Compound, Symmetry, System, Method, Remark, "Segregation energy to the dislocation for charge state -1, sign chosen so that positive means attraction [eV]", "Segregation energy to the dislocation for charge state 0, sign chosen so that positive means attraction [eV]"
C1 Si1, P63mc, "In replacing Si at an edge-type threading dislocation with an a-type Burgers vector, 4H, Burgers vector b = 1/3⟨11-20⟩, dislocation line ∥ [0001], (1-100) glide plane, most stable core found, one defect every 10.1 Å along the dislocation", r2SCAN, this method missed its lab check in Si; may not be converged with the cell's size; a better reconstructed core would probably bind less, 3.09, 3.92